## Ca2MgTaO6 (P2_1/c)
r2SCAN results
bulk/shear modulus ratio: 2.17
compressional wave velocity: 6.47 km/s
S-wave velocity V_S: 3.45 km/s
average sound velocity: 3.86 km/s
T_D: 502 K
minimum lattice contribution to the thermal conductivity: 1.4 W/mK

## HfRuGe (P-62m)
r2SCAN results
remark: metallic, and in good metals electrons carry most of the heat
bulk/shear modulus ratio: 2.00
compressional wave velocity: 5.30 km/s
S-wave velocity V_S: 2.90 km/s
average sound velocity: 3.24 km/s
T_D: 381 K
minimum lattice contribution to the thermal conductivity: 0.97 W/mK

## SrCa5Se6 (C2/m)
r2SCAN+rVV10 results
bulk/shear modulus ratio: 1.47
compressional wave velocity: 5.02 km/s
S-wave velocity V_S: 3.00 km/s
average sound velocity: 3.32 km/s
T_D: 332 K
minimum lattice contribution to the thermal conductivity: 0.69 W/mK

## CaSnS2F (P4/nmm)
r2SCAN+rVV10 results
remark: metallic, and in good metals electrons carry most of the heat
bulk/shear modulus ratio: 1.96
compressional wave velocity: 4.86 km/s
S-wave velocity V_S: 2.68 km/s
average sound velocity: 2.99 km/s
T_D: 328 K
minimum lattice contribution to the thermal conductivity: 0.78 W/mK

## BaCu2Ge3O9·H2O (Cmcm)
r2SCAN results
bulk/shear modulus ratio: 2.00
compressional wave velocity: 5.61 km/s
S-wave velocity V_S: 3.07 km/s
average sound velocity: 3.43 km/s
T_D: 450 K
minimum lattice contribution to the thermal conductivity: 1.3 W/mK

## MgZnTeSe (R3m)
r2SCAN+rVV10 results
bulk/shear modulus ratio: 2.55
compressional wave velocity: 4.14 km/s
S-wave velocity V_S: 2.10 km/s
average sound velocity: 2.35 km/s
T_D: 233 K
minimum lattice contribution to the thermal conductivity: 0.51 W/mK

## SrSn2Te3 (P-3m1)
r2SCAN+rVV10 results
bulk/shear modulus ratio: 1.63
compressional wave velocity: 3.66 km/s
S-wave velocity V_S: 2.12 km/s
average sound velocity: 2.36 km/s
T_D: 217 K
minimum lattice contribution to the thermal conductivity: 0.42 W/mK

## Zr2FeRh (P4/mmm)
r2SCAN results
remark: metallic, and in good metals electrons carry most of the heat
bulk/shear modulus ratio: 3.03
compressional wave velocity: 5.10 km/s
S-wave velocity V_S: 2.44 km/s
average sound velocity: 2.74 km/s
T_D: 317 K
minimum lattice contribution to the thermal conductivity: 0.84 W/mK